When H interstitial in an W(110)/amorphous Al2O3/W(110) stack (1.1 Å from the electrode's outer plane at interface 1, 8.8×10¹³ per cm²) is calculated with r2SCAN (remark: one site in one model), the d(H–W), shortest bond of the H atom is 1.88 Å.